First-principles data

Sn6CuAu5 [#164]
functional: PBE
E_form: -0.18 eV atom⁻¹

ZnSn3O4 [#221]
functional: PBEsol+D3(BJ)
remark: doubtful: it includes the strain energy of another functional's geometry
E_form: -0.87 eV atom⁻¹

Sn2BiKO6 [#123]
functional: r2SCAN
E_form: -1.68 eV atom⁻¹

Li3Fe3NbO8 [R-3m]
functional: r2SCAN
remark: doubtful: it includes the strain energy of another functional's geometry
E_form: -2.02 eV atom⁻¹

Ga4P2AsSb [#8]
functional: PBEsol
E_form: -0.26 eV atom⁻¹

Ta2Se5 [Cmmm]
functional: PBE
E_form: -0.38 eV atom⁻¹

Ni3Co4Mn [#115]
functional: PBEsol
E_form: 0.02 eV atom⁻¹

WSe3 (tungsten triselenide) [#129]
functional: PBE
E_form: 0.14 eV atom⁻¹